Calculated properties

compound, symmetry, method, remark, bulk modulus [GPa]
tetragonal MnPt7Si2, No. 139, PET-OMat-S (machine-learned potential), -, 199
monoclinic C4O2Se4, No. 14, MACE-MPA-0+D3(BJ) (machine-learned potential), doubtful: it relaxed to a cell whose proportions differ from the given one's by over 8%, 17